Simulation summary

- Si: silicon with 1 B and 1 Sb added, and 4 Si removed, structure c60b60: PBEsol energy relative to the initial configuration -1.36 eV
- HfO2: monoclinic HfO2 with 2 Ta added, and 2 Hf and 1 O removed, in charge state +2, structure e92844: PBEsol energy relative to the initial configuration -0.30 eV